Calculated properties

Compound	Space group	Case	Functional	Result	measured
V2TaMoC4	C2/m	(010) surface, 7.5 Å film	r2SCAN	electronic DOS in a window of about ±0.2 eV centered on the Fermi energy 0.566 states/eV per atom	-
cassiterite (SnO2)	-	-	HSE06@PBE	computed VBM–CBM gap 2.79 eV	band gap = 3.6 eV (tetragonal)
Ga2AlAs3	Imm2	(010) surface, 18.1 Å film	PBEsol	electron affinity (EA) 4.30 eV	-
InAl2SbAs2	Imm2	(100) surface, 4.2 Å film	LDA	surface energy 0.62 J/m2	-